First-principles data

According to rev-vdW-DF2, Co2SbAsS2 in P21 (uniaxial strain ∥ [001]: +3%) has a V/N of 16 Å³ per atom.
At the DFT (PBEsol) level, chalcopyrite CdGeP2 in I-42d (-1% biaxial strain in the (110) plane) shows a lowest q = 0 optical phonon frequency ν_opt (minus sign if imaginary) of 58.46 cm-1.